Computed values

Ga3GeCN3 (space group Pm) / r²SCAN / average nearest-neighbor distance at the 4-coordinate Ge site: 1.915 Å
GeTe2 (space group P21/c) / r2SCAN+D3(BJ) / average nearest-neighbor distance at the 4-coordinate Ge site: 2.604 Å
monoclinic ZnGeAsSb (space group Cc, No. 9) / r²SCAN / average nearest-neighbor distance at the 4-coordinate Ge site: 2.553 Å
monoclinic ordered BeGeP1.5Sb0.5 (space group C2, No. 5) / r²SCAN / average nearest-neighbor distance at the 4-coordinate Ge site: 2.409 Å
Cu2GeO2 (space group C2/c) / r²SCAN / average nearest-neighbor distance at the 4-coordinate Ge site: 2.082 Å
monoclinic ordered Mg1.5Zn0.5GeO3 (space group Pm, No. 6) / rVV10 / average nearest-neighbor distance at the 4-coordinate Ge site: 2.166 Å